According to rev-vdW-DF2, Fe2Ni3Au (P4/mmm) (remark: doubtful: it includes the strain energy of another functional's geometry) has a formation energy per atom of 0.04 eV/atom.